Simulation summary

1. Sc₃Os₃Ge₂Si (P6̄2m, #189): MACE-MPA-0 (machine-learned potential) formation enthalpy -0.76 eV/atom
2. Ge₄Si₃C (P3m1, #156): LDA (remark: without LO-TO splitting) maximum zone-center phonon frequency (no LO-TO splitting) 636 cm-1
3. SiGe (P6₃mc, #186), under biaxial strain of -0.5% in the (101̄0) plane: GFN1-xTB (tight binding) lowest zone-center optical phonon frequency (negative if imaginary) 52.80 cm-1
4. FeRh3Al2 (P4/mmm), -3% uniaxial strain along [100]: LDA magnetic moment per atom 0.66 μ_B/atom
5. HfW₂VC₄ (P4/mmm, #123): PET-MAD-S 1.6 (machine-learned potential) c44 99.78 GPa, Hill-averaged Poisson ratio 0.289, isotropic aggregate VP 6.149 km s⁻¹, S-wave velocity of the polycrystalline material 3.349 km s⁻¹, Debye temperature derived from elastic moduli 508.7 K
6. LaZnPO (R3̄m, #166), under uniaxial strain of -4.5% in the [112̄0] direction, other dimensions fixed: HSE (remark: without LO-TO splitting) maximum zone-center phonon frequency (no LO-TO splitting) 427 cm-1
7. Na₃Li₂InO₄ (C2, #5): r²SCAN direction-averaged optical dielectric constant 3.154, n∞ (orientational average) 1.776
8. MoHf₂S₆ (R3̄, #148): rVV10 bulk elastic modulus 41 GPa
9. ScMnPb (P63/mmc): MS-PBEl average DOS within approximately ±0.2 eV of the Fermi level 0.959 states/eV per atom, spin polarisation near the Fermi level -51.95 %, largest local magnetic moment (spin contribution) 3.745 μB
10. Ba2Au2In (Immm): r²SCAN (remark: doubtful: two programs disagree under PBEsol) cell length c 9.765 angstrom
11. TaWMo₂C₄ (P3m1, #156): r²SCAN e-ph resistivity at 300 K (I ∥ ab) 21.57 μΩ-cm, c-axis electron-phonon resistivity at 300 K 63.14 μΩ-cm, electron-phonon coupling strength λ 0.428, electron mean free path (EMFP) at 300 K 7.563 nm
12. InAlPSb (R3m, #160): r²SCAN (remark: without LO-TO splitting) maximum zone-center phonon frequency (no LO-TO splitting) 426 cm-1